Calculated properties

film of HfTe2(0001) on Sr2TiO4(110); r2SCAN+rVV10 with HSE06 band edges (remark: this method failed a lab check: a barrier's change between two metals on one substrate); electron barrier 1.75 eV; hole barrier 1.79 eV